Relaxed structures from a DFT study of Sc on Ga's site in Ga3AlAs4 (P-43m)

They can include metastable forms and reference structures, such as a clean host or a free molecule. Learned potentials proposed many of the starting structures, and made any amorphous part.

A periodic cell (Al6As24Ga17Sc), relaxed in r2SCAN with forces of up to 0.16 eV/Å left:
48
Lattice="-5.6712 -5.6712 5.6712 -5.6712 5.6712 5.6712 -5.6712 0 -11.3425" pbc="T T T"
As -9.944 -1.441 -7.067
As -7.151 1.332 -7.027
Ga -8.48 -2.851 -5.685
Ga -8.534 2.819 -5.656
Al -5.675 -0.027 -5.646
As -9.87 -4.328 -4.307
As -4.244 1.406 -4.257
As -7.084 -1.439 -4.231
As -9.937 1.411 -4.239
Sc -11.346 -2.808 -2.824
Ga -5.669 -2.833 -2.804
Ga -8.465 0.031 -2.834
Ga -2.834 -0.012 -2.837
Ga -11.341 2.839 -2.834
As -4.25 -1.413 -1.403
As -12.745 1.412 -1.429
As -7.057 1.44 -1.415
As -9.923 4.255 -1.414
As -9.84 -1.332 -1.334
Ga -8.476 -2.835 0.031
Al -11.328 0.032 0.027
Al -5.665 0.004 0.003
Ga -8.507 2.833 -0.005
As -12.739 -1.438 1.396
As -7.072 -1.406 1.436
As -9.924 1.444 1.442
As -4.244 1.409 1.413
As -7.087 4.258 1.403
Ga -11.323 -2.834 2.818
Ga -14.15 -0.038 2.827
Ga -8.503 0.01 2.835
Ga -2.863 -0.043 2.842
Ga -5.667 2.84 2.803
Ga -5.684 -2.838 2.852
As -9.936 -1.403 4.235
As -7.082 1.445 4.228
As -4.254 4.237 4.233
As -7.095 -4.266 4.255
As -12.764 1.409 4.257
Ga -8.533 -2.836 5.637
Al -5.68 0.032 5.644
Al -5.664 5.647 5.649
Al -11.346 0.004 5.669
Ga -8.501 2.833 5.673
As -7.162 -1.338 7.004
As -9.949 1.438 7.086
As -7.085 4.253 7.086
Ga -8.538 0.028 8.501

A periodic cell (Al6As24Ga17Sc, charge +2), relaxed in r2SCAN with forces of up to 0.18 eV/Å left:
48
Lattice="-5.6712 -5.6712 5.6712 -5.6712 5.6712 5.6712 -5.6712 0 -11.3425" pbc="T T T"
As -7.221 1.229 -6.934
Ga -8.604 -2.8 -5.616
Al -5.687 -0.059 -5.596
Ga -8.599 2.764 -5.588
As -10.593 -3.627 -4.292
As -4.245 1.37 -4.251
As -12.708 4.238 -4.279
As -7.083 -1.492 -4.197
As -9.96 1.362 -4.165
Ga -2.839 -0.088 -2.89
Ga -14.12 -0.044 -2.86
Ga -5.638 2.803 -2.853
Ga -8.439 -0.009 -2.808
Ga -11.393 2.803 -2.803
Sc -11.875 -2.351 -2.317
As -7.059 -4.234 -1.376
As -15.56 -1.394 -1.378
As -4.233 -1.425 -1.398
As -7.044 1.419 -1.423
As -9.968 4.206 -1.383
As -9.786 -1.329 -1.269
As -12.783 1.387 -1.343
Al -5.644 0.001 0.004
Ga -8.461 2.798 0.008
Ga -8.487 -2.86 0.083
Al -11.259 0.069 0.084
As -12.73 -1.46 1.37
As -7.019 -1.453 1.418
As -4.223 1.434 1.406
As -7.045 4.247 1.375
As -9.862 1.443 1.486
Ga -5.633 -2.898 2.813
Ga -8.429 -0.022 2.819
Ga -2.809 -0.032 2.751
Ga -5.633 2.879 2.812
Ga -11.298 2.822 2.877
Ga -13.915 -0.282 3.112
As -7.114 -4.31 4.134
As -9.923 -1.401 4.179
As -4.217 -1.437 4.158
As -7.036 1.447 4.201
Ga -8.588 -2.935 5.482
Al -5.552 0.069 5.531
Ga -8.445 2.832 5.631
Al -5.718 -5.573 5.676
Al -11.289 -0.017 5.662
As -7.006 -1.505 6.7
As -9.826 1.382 7.05

A periodic cell (Al6As24Ga17Sc, charge -2), relaxed in r2SCAN:
48
Lattice="-5.6712 -5.6712 5.6712 -5.6712 5.6712 5.6712 -5.6712 0 -11.3425" pbc="T T T"
Ga -8.511 -0.038 -8.482
As -9.938 -1.432 -7.063
As -7.147 1.33 -6.983
Ga -8.483 -2.872 -5.689
Ga -8.535 2.81 -5.653
Al -5.668 -0.043 -5.635
As -9.893 -4.316 -4.334
As -4.246 1.405 -4.258
As -12.747 4.238 -4.257
As -7.074 -1.464 -4.236
As -9.936 1.409 -4.236
Sc -11.355 -2.802 -2.808
Ga -5.671 -2.846 -2.793
Ga -8.464 0.014 -2.826
Ga -2.838 -0.003 -2.837
Ga -11.344 2.808 -2.833
As -4.264 -1.388 -1.406
As -12.749 1.4 -1.428
As -7.057 1.454 -1.419
As -9.929 4.243 -1.419
As -9.829 -1.334 -1.31
Ga -8.464 -2.836 0.027
Al -11.32 0.038 0.026
Al -5.668 0.013 0.007
Ga -8.507 2.854 -0.001
As -12.74 -1.426 1.391
As -7.064 -1.393 1.446
As -9.918 1.444 1.441
As -4.232 1.392 1.417
As -7.081 4.281 1.412
Ga -11.329 -2.816 2.801
Ga -14.173 -0.022 2.801
Ga -8.503 0.004 2.836
Ga -5.665 2.829 2.791
Ga -5.68 -2.818 2.868
As -9.945 -1.394 4.231
As -7.084 1.445 4.23
As -4.259 4.219 4.231
As -7.091 -4.269 4.253
As -12.769 1.387 4.256
Ga -8.536 -2.835 5.64
Al -5.681 0.039 5.642
Al -5.668 5.636 5.637
Al -11.344 0.007 5.667
Ga -8.502 2.855 5.663
As -7.161 -1.34 6.98
As -9.953 1.457 7.085
Ga -8.54 0.019 8.479

A periodic cell (Al6As24Ga17Sc, charge -2, atomic moments summing to 0.9 μB), relaxed in r2SCAN:
48
Lattice="-5.6712 -5.6712 5.6712 -5.6712 5.6712 5.6712 -5.6712 0 -11.3425" pbc="T T T"
As -9.943 -1.442 -7.058
As -7.182 1.325 -6.992
Ga -8.464 -2.861 -5.694
Ga -8.55 2.822 -5.651
Al -5.677 -0.025 -5.648
As -9.864 -4.3 -4.321
As -4.241 1.409 -4.256
As -12.749 4.256 -4.253
As -7.076 -1.442 -4.239
As -9.945 1.403 -4.23
Sc -11.36 -2.822 -2.794
Ga -5.669 -2.838 -2.804
Ga -8.468 0.015 -2.828
Ga -2.837 -0.007 -2.836
Ga -11.341 2.829 -2.833
As -4.257 -1.406 -1.402
As -12.734 1.393 -1.445
As -7.056 1.45 -1.417
As -9.928 4.263 -1.423
As -9.81 -1.345 -1.322
Ga -8.454 -2.841 0.036
Al -11.312 0.016 0.003
Al -5.667 0.013 0.005
Ga -8.508 2.848 -0.01
As -12.738 -1.433 1.383
As -7.061 -1.401 1.446
As -9.924 1.444 1.434
As -4.248 1.406 1.414
As -7.084 4.263 1.407
Ga -11.33 -2.828 2.809
Ga -14.157 -0.025 2.8
Ga -8.502 0.017 2.833
Ga -5.667 2.836 2.807
Ga -5.682 -2.831 2.859
Ga -2.861 -0.044 2.854
As -9.947 -1.401 4.223
As -7.079 1.44 4.237
As -4.262 4.242 4.241
As -7.099 -4.264 4.252
As -12.756 1.399 4.258
Ga -8.543 -2.833 5.63
Al -11.342 0.007 5.668
Al -5.685 0.011 5.665
Ga -8.498 2.847 5.671
As -7.175 -1.355 6.999
As -9.955 1.454 7.08
Ga -8.537 0.018 8.479
Al -11.329 -0.011 11.329

A periodic cell (Al6As24Ga17Sc, charge -4), relaxed in r2SCAN:
48
Lattice="-5.6712 -5.6712 5.6712 -5.6712 5.6712 5.6712 -5.6712 0 -11.3425" pbc="T T T"
Ga -8.524 -0.033 -8.486
As -9.934 -1.434 -7.052
As -7.192 1.351 -6.974
Al -11.323 -5.656 -5.675
Ga -8.431 -2.874 -5.724
Al -5.665 -0.013 -5.662
Ga -8.567 2.836 -5.64
As -9.878 -4.232 -4.325
As -7.057 -1.447 -4.266
As -12.736 4.269 -4.254
As -9.945 1.39 -4.222
Sc -11.385 -2.803 -2.776
Ga -8.447 -0.002 -2.838
Ga -2.833 0.014 -2.846
Ga -11.331 2.823 -2.842
As -12.71 1.362 -1.478
As -4.257 -1.377 -1.408
As -7.048 1.477 -1.428
As -9.926 4.285 -1.444
As -9.78 -1.373 -1.335
Ga -8.419 -2.838 0.044
Al -11.287 0 -0.034
Al -5.661 0.043 -0.007
Ga -8.503 2.873 -0.026
As -9.911 -4.247 1.404
As -12.736 -1.407 1.359
As -7.034 -1.373 1.444
As -9.915 1.446 1.407
As -4.244 1.411 1.414
As -7.08 4.287 1.397
Ga -11.33 -2.802 2.788
Ga -14.162 0.014 2.772
Ga -8.492 0.033 2.821
Ga -5.667 2.847 2.797
Ga -5.67 -2.812 2.86
Ga -11.322 2.838 2.856
As -7.091 -4.254 4.245
As -9.954 -1.379 4.208
As -12.743 1.404 4.248
As -7.072 1.449 4.238
As -4.269 4.254 4.25
Ga -8.558 -2.837 5.605
Al -11.335 0.025 5.662
Al -5.678 0.011 5.667
Ga -8.488 2.876 5.656
As -7.177 -1.37 6.972
As -9.947 1.48 7.068
Ga -8.534 0.005 8.455

A periodic cell (Al6As24Ga17Sc, charge -3, atomic moments summing to 0.4 μB), relaxed in r2SCAN with forces of up to 0.16 eV/Å left:
48
Lattice="-5.6712 -5.6712 5.6712 -5.6712 5.6712 5.6712 -5.6712 0 -11.3425" pbc="T T T"
Ga -8.516 -0.036 -8.48
As -9.937 -1.44 -7.053
As -7.159 1.346 -6.986
Ga -8.463 -2.881 -5.701
Al -11.328 5.657 -5.684
Al -5.673 -0.033 -5.644
Ga -8.553 2.809 -5.643
As -9.905 -4.26 -4.312
As -4.246 1.407 -4.26
As -7.072 -1.464 -4.246
As -9.942 1.387 -4.22
As -12.74 4.254 -4.249
Sc -11.375 -2.802 -2.781
Ga -5.669 -2.846 -2.793
Ga -8.457 -0.001 -2.821
Ga -2.839 -0.006 -2.838
Ga -11.341 2.807 -2.833
As -12.737 1.372 -1.452
As -4.267 -1.386 -1.399
As -7.06 1.47 -1.418
As -9.934 4.264 -1.431
As -9.814 -1.368 -1.322
Ga -8.445 -2.844 0.04
Al -11.309 0.014 -0.001
Al -5.673 0.026 0
Ga -8.517 2.863 -0.004
As -12.743 -1.425 1.377
As -7.052 -1.384 1.449
As -9.925 1.439 1.432
As -4.238 1.392 1.414
As -7.081 4.279 1.408
Ga -11.327 -2.812 2.799
Ga -14.178 -0.008 2.783
Ga -8.503 0.012 2.837
Ga -5.664 2.831 2.794
Ga -5.681 -2.821 2.866
As -9.958 -1.386 4.23
As -7.077 1.441 4.24
As -4.265 4.227 4.247
As -7.09 -4.274 4.252
As -12.766 1.382 4.256
Ga -8.546 -2.844 5.622
Al -11.342 0.017 5.675
Al -5.681 0.017 5.66
Ga -8.493 2.865 5.663
As -7.161 -1.377 6.984
As -9.946 1.466 7.082
Ga -8.538 -0.006 8.468

A periodic cell (Al6As24Ga17Sc, charge -3, atomic moments summing to 1.4 μB), relaxed in r2SCAN:
48
Lattice="-5.6712 -5.6712 5.6712 -5.6712 5.6712 5.6712 -5.6712 0 -11.3425" pbc="T T T"
As -7.068 -1.408 -9.91
As -9.941 -1.45 -7.058
As -7.206 1.303 -6.974
Ga -8.443 -2.861 -5.705
Al -5.677 -0.031 -5.653
Ga -8.554 2.816 -5.644
As -9.859 -4.278 -4.324
As -4.245 1.405 -4.262
As -7.075 -1.445 -4.234
As -9.949 1.39 -4.227
Sc -11.41 -2.852 -2.814
Ga -5.672 -2.841 -2.798
Ga -8.466 0.007 -2.822
Ga -2.831 0.002 -2.837
Ga -11.325 2.83 -2.827
As -9.842 -1.369 -1.356
As -4.259 -1.402 -1.399
As -12.72 1.388 -1.448
As -7.058 1.458 -1.408
As -9.917 4.273 -1.422
Ga -8.468 -2.83 0.02
Al -16.991 0 0
Al -11.303 0.007 0
Al -5.675 0.014 0.007
Ga -8.499 2.86 -0.006
As -12.733 -1.44 1.382
As -7.073 -1.402 1.445
As -9.923 1.446 1.433
As -4.255 1.408 1.416
As -7.078 4.271 1.415
Ga -11.326 -2.83 2.807
Ga -14.148 -0.011 2.783
Ga -8.498 0.022 2.834
Ga -5.664 2.845 2.816
Ga -5.689 -2.83 2.86
Ga -2.869 -0.044 2.853
As -9.952 -1.4 4.226
As -7.082 1.449 4.243
As -4.26 4.249 4.247
As -7.099 -4.27 4.265
As -12.76 1.397 4.267
Ga -8.547 -2.839 5.626
Al -11.338 0.014 5.673
Al -5.676 0.011 5.655
Ga -8.492 2.86 5.68
As -7.174 -1.358 6.965
As -9.951 1.454 7.09
Ga -8.514 0.013 8.472

A periodic cell (Al6As24Ga17Sc, charge -1, atomic moments summing to 0.5 μB), relaxed in r2SCAN:
48
Lattice="-5.6712 -5.6712 5.6712 -5.6712 5.6712 5.6712 -5.6712 0 -11.3425" pbc="T T T"
Ga -8.525 -0.045 -8.483
As -9.947 -1.442 -7.065
As -7.16 1.322 -6.998
Ga -8.477 -2.857 -5.685
Ga -8.537 2.816 -5.657
Al -5.675 -0.036 -5.643
As -9.867 -4.332 -4.331
As -4.24 1.405 -4.263
As -12.755 4.246 -4.257
As -7.079 -1.444 -4.228
As -9.936 1.414 -4.235
Sc -11.349 -2.815 -2.818
Ga -5.672 -2.839 -2.8
Ga -8.467 0.026 -2.822
Ga -2.834 -0.004 -2.837
Ga -11.343 2.83 -2.834
As -4.255 -1.405 -1.408
As -12.748 1.411 -1.433
As -7.053 1.448 -1.418
As -9.923 4.249 -1.417
As -9.831 -1.325 -1.32
Ga -8.469 -2.831 0.022
Al -11.325 0.034 0.023
Al -5.666 0.007 0.005
Ga -8.504 2.843 -0.005
As -12.734 -1.44 1.394
As -7.073 -1.401 1.442
As -9.924 1.448 1.441
As -4.24 1.4 1.417
As -7.083 4.266 1.409
Ga -11.32 -2.831 2.81
Ga -14.159 -0.038 2.805
Ga -8.504 0.014 2.834
Ga -5.665 2.833 2.8
Ga -5.689 -2.831 2.861
As -9.937 -1.4 4.231
As -7.082 1.446 4.229
As -4.257 4.232 4.228
As -7.097 -4.267 4.261
As -12.766 1.397 4.254
Ga -8.535 -2.829 5.645
Al -5.681 0.033 5.648
Al -5.662 5.64 5.646
Al -11.344 0.006 5.667
Ga -8.503 2.842 5.67
As -7.167 -1.331 6.992
As -9.956 1.451 7.087
Ga -8.54 0.026 8.483

A periodic cell (Al12As48Ga35Sc), relaxed in r2SCAN:
96
Lattice="5.6712 11.3425 5.6712 5.6712 5.6712 -11.3425 -5.6712 11.3425 -5.6712" pbc="T T T"
Ga 0.001 14.179 -14.176
As 4.241 12.773 -12.768
As 1.414 15.602 -12.76
Ga 2.834 14.186 -11.34
Al -0.009 16.991 -11.316
Ga 2.863 19.849 -11.319
As 4.174 10.003 -10.005
As 1.406 12.769 -9.936
As -1.424 15.582 -9.908
As 4.258 15.599 -9.924
As 1.416 18.43 -9.923
As 7.087 18.429 -9.919
As 4.266 21.276 -9.915
Sc 5.671 8.505 -8.505
Ga -2.827 11.342 -8.511
Ga 2.808 11.367 -8.505
Ga 0.003 14.175 -8.512
Ga 5.672 14.18 -8.503
Ga 2.836 17.012 -8.505
Ga 5.67 19.849 -8.507
Ga 2.834 22.687 -8.501
As 1.412 9.923 -7.084
As -1.396 12.756 -7.102
As 4.253 12.763 -7.085
As 1.414 15.594 -7.091
As 7.087 15.596 -7.085
As 4.256 18.429 -7.091
As 1.414 21.267 -7.088
As 7.074 21.271 -7.099
As 4.251 24.108 -7.085
As 4.171 7.005 -7.01
As 7.168 10.009 -7.01
Al -0.009 5.673 -5.662
Ga -2.83 8.506 -5.676
Al 0.004 11.344 -5.67
Ga -2.808 14.173 -5.696
Ga 2.834 14.18 -5.67
Ga 8.511 14.183 -5.668
Al 0.002 17.011 -5.675
Al 5.667 17.009 -5.672
Ga 2.836 19.847 -5.678
Ga 8.48 19.845 -5.699
Al 5.665 22.685 -5.674
Ga 2.808 8.501 -5.64
Al 5.676 11.366 -5.647
As -1.395 9.91 -4.258
As 4.252 9.927 -4.252
As -4.179 12.677 -4.335
As 1.417 12.759 -4.253
As -1.411 15.599 -4.257
As 4.255 15.595 -4.251
As 9.93 15.6 -4.252
As 1.421 18.424 -4.264
As 7.081 18.424 -4.256
As 4.257 21.264 -4.26
As 1.4 7.082 -4.233
As 7.09 12.775 -4.239
Ga 0.013 19.845 -2.851
Ga 0.001 2.835 -2.834
Ga 2.834 5.67 -2.828
Ga -0.002 8.504 -2.827
Ga 5.669 8.506 -2.835
Ga -2.804 11.316 -2.839
Ga 2.833 11.34 -2.832
Ga 0.004 14.179 -2.836
Ga 5.66 14.173 -2.826
Ga -2.806 17.045 -2.837
Ga 2.834 17.01 -2.836
Ga 8.473 16.978 -2.831
Ga 5.669 19.847 -2.837
As 1.415 4.253 -1.411
As 4.254 7.088 -1.415
As 1.413 9.925 -1.415
As -1.408 12.757 -1.416
As 4.247 12.755 -1.413
As 1.417 15.597 -1.414
As 7.061 15.582 -1.403
As -1.397 18.448 -1.414
As 4.255 18.425 -1.42
As 1.425 21.253 -1.44
Al -0.008 5.697 -0.021
Ga 2.836 8.508 0
Al 0.004 11.342 0.004
Al 5.669 11.341 -0.002
Ga 2.832 14.175 0.004
Ga 8.499 14.173 0.006
Al 0.007 17.017 0
Al 0.007 22.657 -0.03
As 1.416 7.093 1.416
As 4.259 9.923 1.414
As 7.083 12.752 1.421
As 4.25 15.593 1.419
As 1.419 18.438 1.415
Ga 2.836 11.334 2.834
Ga 2.832 17.014 2.831
As 4.254 12.754 4.249

A periodic cell (Al6As24Ga17Sc), relaxed in HSE06:
48
Lattice="-5.6712 -5.6712 5.6712 -5.6712 5.6712 5.6712 -5.6712 0 -11.3425" pbc="T T T"
As -7.162 1.32 -7.013
Ga -8.479 -2.847 -5.687
Ga -8.534 2.824 -5.654
Al -5.671 -0.031 -5.644
As -9.857 -4.342 -4.323
As -4.245 1.408 -4.255
As -7.084 -1.436 -4.23
As -9.936 1.412 -4.241
Sc -11.345 -2.816 -2.826
Ga -5.668 -2.833 -2.807
Ga -8.467 0.032 -2.832
Ga -2.834 -0.01 -2.837
Ga -11.341 2.837 -2.835
As -4.251 -1.412 -1.406
As -12.745 1.413 -1.428
As -7.058 1.439 -1.415
As -9.923 4.25 -1.415
As -9.833 -1.326 -1.324
Ga -8.474 -2.836 0.034
Al -11.329 0.033 0.029
Al -5.666 0.003 0.003
Ga -8.505 2.834 -0.004
As -12.74 -1.436 1.4
As -7.072 -1.406 1.437
As -9.922 1.444 1.441
As -4.248 1.412 1.412
As -7.086 4.259 1.405
Ga -11.325 -2.833 2.82
Ga -14.148 -0.038 2.832
Ga -8.503 0.009 2.835
Ga -2.864 -0.041 2.838
Ga -5.669 2.84 2.807
Ga -5.682 -2.836 2.85
As -9.936 -1.404 4.234
As -7.084 1.444 4.23
As -4.254 4.237 4.232
As -7.093 -4.264 4.253
As -4.271 -1.437 4.272
As -12.76 1.411 4.258
Ga -8.535 -2.836 5.635
Al -5.68 0.032 5.643
Al -5.668 5.643 5.646
Al -11.345 0.003 5.668
Ga -8.504 2.834 5.672
As -7.173 -1.33 6.996
As -9.948 1.438 7.085
As -7.086 4.249 7.086
Ga -8.539 0.031 8.501

A periodic cell (Al6As24Ga17Sc, charge -1, net moment 1 μB), relaxed in HSE06:
48
Lattice="-5.6712 -5.6712 5.6712 -5.6712 5.6712 5.6712 -5.6712 0 -11.3425" pbc="T T T"
Ga -8.525 -0.045 -8.483
As -9.947 -1.442 -7.065
As -7.16 1.322 -6.998
Ga -8.477 -2.857 -5.685
Ga -8.537 2.816 -5.657
Al -5.675 -0.036 -5.643
As -9.867 -4.332 -4.331
As -4.24 1.405 -4.263
As -12.755 4.246 -4.257
As -7.079 -1.444 -4.228
As -9.936 1.414 -4.235
Sc -11.349 -2.815 -2.818
Ga -5.672 -2.839 -2.8
Ga -8.467 0.026 -2.822
Ga -2.834 -0.004 -2.837
Ga -11.343 2.83 -2.834
As -4.255 -1.405 -1.408
As -12.748 1.411 -1.433
As -7.053 1.448 -1.418
As -9.923 4.249 -1.417
As -9.831 -1.325 -1.32
Ga -8.469 -2.831 0.022
Al -11.325 0.034 0.023
Al -5.666 0.007 0.005
Ga -8.504 2.843 -0.005
As -12.734 -1.44 1.394
As -7.073 -1.401 1.442
As -9.924 1.448 1.441
As -4.24 1.4 1.417
As -7.083 4.266 1.409
Ga -11.32 -2.831 2.81
Ga -14.159 -0.038 2.805
Ga -8.504 0.014 2.834
Ga -5.665 2.833 2.8
Ga -5.689 -2.831 2.861
As -9.937 -1.4 4.231
As -7.082 1.446 4.229
As -4.257 4.232 4.228
As -7.097 -4.267 4.261
As -12.766 1.397 4.254
Ga -8.535 -2.829 5.645
Al -5.681 0.033 5.648
Al -5.662 5.64 5.646
Al -11.344 0.006 5.667
Ga -8.503 2.842 5.67
As -7.167 -1.331 6.992
As -9.956 1.451 7.087
Ga -8.54 0.026 8.483

A periodic cell (Al6As24Ga17Sc, charge +2), relaxed in HSE06 with forces of up to 0.12 eV/Å left:
48
Lattice="-5.6712 -5.6712 5.6712 -5.6712 5.6712 5.6712 -5.6712 0 -11.3425" pbc="T T T"
As -7.221 1.226 -6.95
Ga -8.611 -2.812 -5.622
Al -5.7 -0.054 -5.589
Ga -8.598 2.753 -5.593
As -10.596 -3.614 -4.285
As -4.254 1.378 -4.254
As -12.694 4.253 -4.281
As -7.1 -1.497 -4.203
As -9.968 1.358 -4.171
Ga -2.846 -0.081 -2.893
Ga -14.13 -0.044 -2.847
Ga -8.434 0.007 -2.814
Ga -11.393 2.798 -2.807
Sc -11.852 -2.366 -2.321
As -7.059 -4.232 -1.373
As -15.56 -1.395 -1.369
As -4.229 -1.428 -1.395
As -7.033 1.422 -1.417
As -9.985 4.213 -1.379
As -9.773 -1.328 -1.28
As -12.785 1.382 -1.343
Al -5.639 -0.003 0.006
Ga -8.465 2.8 0
Ga -8.481 -2.856 0.088
Al -11.248 0.071 0.073
As -12.728 -1.454 1.345
As -7.01 -1.453 1.424
As -4.229 1.438 1.402
As -7.052 4.24 1.378
As -9.864 1.448 1.486
Ga -2.822 -0.033 2.744
Ga -11.318 -2.857 2.815
Ga -5.628 -2.901 2.814
Ga -8.429 -0.021 2.819
Ga -5.63 2.878 2.815
Ga -11.303 2.829 2.875
Ga -13.891 -0.31 3.131
As -7.11 -4.314 4.139
As -9.927 -1.397 4.182
As -4.22 -1.437 4.164
As -7.042 1.451 4.204
Ga -8.588 -2.933 5.484
Al -5.56 0.067 5.53
Ga -8.442 2.837 5.644
Al -5.702 -5.562 5.676
Al -11.296 -0.023 5.666
As -6.993 -1.518 6.708
As -9.827 1.371 7.049

A periodic cell (Al6As24Ga17Sc, charge -2), relaxed in HSE06:
48
Lattice="-5.6712 -5.6712 5.6712 -5.6712 5.6712 5.6712 -5.6712 0 -11.3425" pbc="T T T"
Ga -8.517 -0.026 -8.483
As -9.935 -1.44 -7.064
As -7.137 1.333 -6.993
Ga -8.484 -2.881 -5.685
Ga -8.533 2.796 -5.656
Al -5.668 -0.038 -5.635
As -9.902 -4.31 -4.325
As -4.241 1.404 -4.263
As -7.081 -1.463 -4.236
As -9.937 1.398 -4.235
As -12.744 4.25 -4.246
Sc -11.356 -2.805 -2.808
Ga -5.673 -2.845 -2.797
Ga -8.461 0.018 -2.819
Ga -2.835 -0.009 -2.838
Ga -11.342 2.805 -2.834
As -4.26 -1.395 -1.409
As -12.747 1.395 -1.431
As -7.052 1.46 -1.416
As -9.934 4.254 -1.427
As -9.839 -1.336 -1.315
Ga -8.469 -2.831 0.024
Al -11.32 0.039 0.033
Al -5.664 0.009 0.001
Ga -8.515 2.859 -0.008
As -12.743 -1.434 1.388
As -7.06 -1.392 1.441
As -9.913 1.446 1.444
As -4.236 1.398 1.409
As -7.083 4.27 1.411
Ga -11.322 -2.816 2.799
Ga -14.172 -0.015 2.799
Ga -8.505 -0.007 2.838
Ga -5.662 2.83 2.798
Ga -5.685 -2.82 2.868
As -9.953 -1.393 4.241
As -7.094 1.447 4.227
As -4.253 4.219 4.236
As -7.091 -4.273 4.258
As -12.773 1.392 4.258
Ga -8.529 -2.832 5.64
Al -5.681 0.04 5.631
Al -5.667 5.638 5.641
Al -11.35 0.009 5.674
Ga -8.496 2.864 5.671
As -7.151 -1.343 6.981
As -9.95 1.458 7.086
Ga -8.538 0.016 8.479

A periodic cell (Al6As24Ga17Sc, charge -4), relaxed in HSE06:
48
Lattice="-5.6712 -5.6712 5.6712 -5.6712 5.6712 5.6712 -5.6712 0 -11.3425" pbc="T T T"
Ga -8.524 -0.033 -8.486
As -9.934 -1.434 -7.052
As -7.192 1.351 -6.974
Al -11.323 -5.656 -5.675
Ga -8.431 -2.874 -5.724
Al -5.665 -0.013 -5.662
Ga -8.567 2.836 -5.64
As -9.878 -4.232 -4.325
As -7.057 -1.447 -4.266
As -12.736 4.269 -4.254
As -9.945 1.39 -4.222
Sc -11.385 -2.803 -2.776
Ga -8.447 -0.002 -2.838
Ga -2.833 0.014 -2.846
Ga -11.331 2.823 -2.842
As -12.71 1.362 -1.478
As -4.257 -1.377 -1.408
As -7.048 1.477 -1.428
As -9.926 4.285 -1.444
As -9.78 -1.373 -1.335
Ga -8.419 -2.838 0.044
Al -11.287 0 -0.034
Al -5.661 0.043 -0.007
Ga -8.503 2.873 -0.026
As -9.911 -4.247 1.404
As -12.736 -1.407 1.359
As -7.034 -1.373 1.444
As -9.915 1.446 1.407
As -4.244 1.411 1.414
As -7.08 4.287 1.397
Ga -11.33 -2.802 2.788
Ga -14.162 0.014 2.772
Ga -8.492 0.033 2.821
Ga -5.667 2.847 2.797
Ga -5.67 -2.812 2.86
Ga -11.322 2.838 2.856
As -7.091 -4.254 4.245
As -9.954 -1.379 4.208
As -12.743 1.404 4.248
As -7.072 1.449 4.238
As -4.269 4.254 4.25
Ga -8.558 -2.837 5.605
Al -11.335 0.025 5.662
Al -5.678 0.011 5.667
Ga -8.488 2.876 5.656
As -7.177 -1.37 6.972
As -9.947 1.48 7.068
Ga -8.534 0.005 8.455

A periodic cell (Al6As24Ga17Sc, charge -3, net moment 1 μB), relaxed in HSE06:
48
Lattice="-5.6712 -5.6712 5.6712 -5.6712 5.6712 5.6712 -5.6712 0 -11.3425" pbc="T T T"
As -9.934 -1.442 -7.058
As -7.17 1.33 -6.98
Ga -8.465 -2.88 -5.696
Al -5.666 -0.03 -5.643
Ga -8.55 2.808 -5.649
As -9.89 -4.283 -4.323
As -4.244 1.408 -4.255
As -7.073 -1.458 -4.246
As -9.942 1.392 -4.226
As -12.743 4.251 -4.248
Sc -11.369 -2.809 -2.784
Ga -5.668 -2.844 -2.802
Ga -8.461 0.005 -2.824
Ga -2.838 -0.012 -2.838
Ga -11.342 2.805 -2.832
As -4.266 -1.391 -1.403
As -12.737 1.378 -1.445
As -7.058 1.462 -1.417
As -9.931 4.258 -1.429
As -9.807 -1.355 -1.313
Ga -8.449 -2.841 0.042
Al -11.312 0.015 0.006
Al -5.67 0.019 0.004
Ga -8.511 2.863 -0.007
As -12.746 -1.43 1.38
As -9.921 1.441 1.428
As -4.244 1.402 1.413
As -7.08 4.275 1.41
As -7.054 -1.385 1.452
Ga -11.331 -2.813 2.802
Ga -14.169 -0.007 2.794
Ga -8.502 0.015 2.835
Ga -5.666 2.834 2.806
Ga -5.677 -2.82 2.863
Ga -2.853 -0.034 2.854
As -7.094 -4.27 4.246
As -9.955 -1.386 4.224
As -7.082 1.441 4.243
As -4.262 4.232 4.248
As -12.763 1.394 4.259
Ga -8.546 -2.839 5.62
Al -11.344 0.011 5.671
Al -5.68 0.014 5.657
Ga -8.497 2.866 5.667
Al -5.667 5.658 5.654
As -7.171 -1.367 6.978
As -9.948 1.459 7.08
Ga -8.536 0.001 8.472

A periodic cell (Al6As24Ga17Sc), relaxed in DD-RSH-CAM:
48
Lattice="-5.6712 -5.6712 5.6712 -5.6712 5.6712 5.6712 -5.6712 0 -11.3425" pbc="T T T"
As -9.949 -1.436 -7.061
As -7.146 1.328 -7.024
Ga -8.48 -2.852 -5.685
Ga -8.534 2.819 -5.657
Al -5.676 -0.026 -5.645
As -9.874 -4.332 -4.31
As -4.248 1.402 -4.26
As -7.079 -1.435 -4.236
As -9.94 1.407 -4.243
Sc -11.346 -2.808 -2.824
Ga -5.669 -2.833 -2.804
Ga -8.466 0.03 -2.834
Ga -2.834 -0.013 -2.838
Ga -11.341 2.839 -2.835
As -4.255 -1.408 -1.397
As -12.741 1.407 -1.426
As -7.053 1.436 -1.412
As -9.928 4.259 -1.409
As -9.845 -1.327 -1.329
Ga -8.476 -2.836 0.03
Al -11.329 0.033 0.027
Al -5.666 0.005 0.004
Ga -8.507 2.832 -0.006
As -12.735 -1.434 1.392
As -7.067 -1.402 1.432
As -9.927 1.44 1.439
As -4.247 1.405 1.41
As -7.083 4.262 1.398
Ga -11.323 -2.834 2.818
Ga -14.15 -0.039 2.827
Ga -8.503 0.008 2.835
Ga -2.863 -0.044 2.842
Ga -5.667 2.84 2.803
Ga -5.684 -2.837 2.852
As -9.941 -1.398 4.24
As -7.078 1.441 4.231
As -4.258 4.241 4.238
As -7.09 -4.271 4.258
As -12.76 1.405 4.261
Ga -8.533 -2.836 5.637
Al -5.68 0.034 5.645
Al -5.665 5.649 5.649
Al -11.346 0.005 5.669
Ga -8.501 2.832 5.673
As -7.158 -1.334 6.999
As -9.952 1.434 7.082
As -7.081 4.257 7.081
Ga -8.538 0.027 8.5
